First-principles data

compound; system; method; result
protonolysis reaction Ta(CH3)2Cl2F(g) + HF(g) → Ta(CH3)Cl2F2(g) + CH4(g); -; ωB97X-D3(BJ); "d(Ta-C) for the reacting bond of reactant 1 2.13 Å; Mayer bond order of the first reactant's reacting tantalum–carbon bond 1.10; q(Ta) (Hirshfeld, reactant 1) 0.71 e; r(H-F) for the reacting bond of reactant 2 0.93 Å; second-reactant Mayer bond order for the H–F bond that undergoes reaction 0.97"
the transition state of the gas-phase protolysis Ta(CH3)3Cl2 + CH3CH2OH → Ta(CH3CH2O)(CH3)2Cl2 + CH4; singlet path; ωB97X-D3(BJ); "d(Ta–C) of the breaking bond 2.38 Å; Ta-C Mayer bond order (breaking bond) 0.70; d(H–O) of the breaking bond 1.13 Å; H-O Mayer bond order (breaking bond) 0.51; d(Ta–O) of the forming bond 2.08 Å; forming-bond Ta-O Mayer BO 0.61"
the transition state of the gas-phase protolysis Ta(CH3)Cl4 + HCl → TaCl5 + CH4; singlet path; ωB97X-D3(BJ); "d(Ta–C) of the breaking bond 2.27 Å; Ta-C Mayer bond order (breaking bond) 0.84; d(H–Cl) of the breaking bond 1.41 Å; H-Cl Mayer bond order (breaking bond) 0.68; d(Ta–Cl) of the forming bond 2.71 Å; forming-bond Ta-Cl Mayer BO 0.45"